Compound  Symmetry  System  Theory  Remark  Result
HfZr3O8  P-4m2  -  DFT (PBE)  -  calculated band gap 4.14 eV
ZrTi3Si3Ge  Pm  (001) biaxial strain, ε = -1.5%  DFT (PBE)  -  longest distance from Ge to its first shell of neighbours 2.824 Å; strain normal to the (001) plane 1.380 %
MgZnSn4O10  Amm2  -  DFT (r2SCAN)  -  volume 13.1 Å³ per atom
InGa2P3  P63mc  -  WC+SOC  -  calculated band gap 0.69 eV
SrAl2TiO6  I-42m  -  DFT (LDA)  -  formation energy -3.22 eV per atom
Sn2Ge2SSe3  Pm  -  GW (G0W0@PBEsol)  -  calculated smallest direct gap 1.098 eV
Pt4Bi7Sb  R3  -  DFT (PBEsol)  -  volume 25.0 Å³ per atom
germanium phosphide  -  2D sheet, biaxial in-plane strain ε = +2.4%  PW91  doubtful  hole mass (harmonic mean over directions) 1.722 m_e
Hf2ZrO6  P-3m1  -  HSE06@PBE  -  calculated band gap 5.53 eV
PtSeTe  P3m1  -  DFT (LDA)  -  volume 21.3 Å³ per atom
CdHgSSe  R3m  -  DFT (PBE)  -  volume 28.3 Å³ per atom
SnSrTi2O6  P4/mmm  -  DFT (PBE)  doubtful  hole mass (harmonic mean over directions) 0.851 m_e
WMoS4  -  sheet, on the lattice of WMoSe4  DFT (r2SCAN)  -  calculated band gap 0.88 eV
Si2GeN4  P21/m  +2% [010] uniaxial strain  DFT (PBEsol)  -  longest distance from Ge to its first shell of neighbours 1.853 Å; mean transverse strain -0.397 %
TaV2 Laves phase  Fd-3m  -  optB88-vdW  -  formation energy -0.10 eV per atom
Hf3Sn3N8  R-3m  -2% biaxial strain in the (11-20) plane  PET-MAD-S 1.6 (machine-learned potential)  -  energy relative to the unstrained cell 13.62 meV/atom; mean in-plane stress, positive in tension -8.501 GPa